{"formula": "BiBrS", "sg": "#11", "case": "neutral vacancy on the Bi sublattice (VBi), relative to the pure elements, supercell of 24 atoms", "xc": "rVV10", "formation energy [eV]": 3.14}
{"formula": "ordered Mg0.25Hg0.75S0.75Se0.25", "sg": "#160", "case": "neutral Mg-on-Hg antisite defect (MgHg) (next to 3 S and 1 Se), relative to the pure elements, supercell of 32 atoms", "xc": "DFT (LDA)", "remark": "doubtful: it includes the strain energy of another functional's geometry", "formation energy [eV]": -2.15}
{"formula": "BeCu2I4", "sg": "I-42m", "xc": "SevenNet-0 (machine-learned potential)", "remark": "without LO-TO splitting", "highest zone-center phonon [cm-1]": 439}
{"formula": "Al5Co4Mn (110)", "sg": "#123", "case": "thickness t = 6.0 Å", "xc": "DFT-PBEsol", "density of states within about 0.2 eV of the Fermi level [states/eV per atom]": 0.774, "spin polarisation near the Fermi level [%]": -9.93, "largest spin moment on one atom [μB]": 3.011}